Computed values

1. defect chalcopyrite cadmium indium telluride, external pressure of 2 GPa: HSE computed minimum direct band gap 1.678 eV [experiment: CdIn2Te4 (I-4) at ambient pressure: smallest direct gap 1.25 eV (293 K, unpolarized, optical absorption)]
2. ScCuBe2Te4 (I-42m): HSE computed minimum direct band gap 2.283 eV
3. Zn2HgMgTe4 (I-42m): HSE computed minimum direct band gap 1.805 eV
4. ordered Cs0.75Rb1.25S (Pm): LDA computed minimum direct band gap 1.677 eV